With r2SCAN, we obtain for the (010) surface of SnSi5 (Imm2) (5.9 Å film, hydrogen-capped) a surface energy referenced to the bulk and molecular H2 of 0.143 J m-2. Calculations on CGeSi10 (Cm) with r2SCAN yield a direction-averaged hole mass mh (harmonic mean) of 0.238 m_0.